formula  space group  functional  static refractive index n(0)  ε<sub>∞</sub>  refractive index n (λ = 589 nm)  Δn (long-wavelength limit)  Δn at 589 nm  direct absorption onset at α = 1 μm⁻¹ [eV]
orthorhombic BiSbSe3  Pnma  r2SCAN+rVV10 shifted to the HSE06 gap  3.90  15.2  5.13  0.562  1.488  1.44